gas-phase reaction CH3CH2SH + SiH(NH2)3 → H2 + Si(NH2)3(SCH2CH3), second reactant: a molecular model of a hydride on nitride; surface modeled: silicon nitride
functional: r2SCAN-D4//ωB97X-D3(BJ)
remark: not checked against measurements
enthalpy change of the reaction at 298 K: -61.7 kJ mol⁻¹

a-GaZnO (Ga:Zn = 5:1), Ga atom (bonded to 5 O; 2.67 Å from the defect) at an O vacancy holding one H (charge -1; as H on metal; the missing O was bonded to 3 Ga; nearest metals Ga at 1.5 Å, Ga at 1.7 Å, Ga at 2.1 Å, Ga at 3.2 Å and Ga at 3.4 Å)
functional: r²SCAN
remark: not checked against measurements; a learned potential made the glass; metals trap two of the electrons, and in HSE06 such forms are almost never as stable as charge +1; without the cell's charged background, about 0.2 eV higher per unit of positive charge; with the core hole its sign may differ
ΔE$_{B}$(Ga 1s, initial state) with respect to the pristine-film Ga average: -0.34 eV
Ga 1s binding energy shift without final-state effects, relative to the same atom in the absence of the defect: -0.22 eV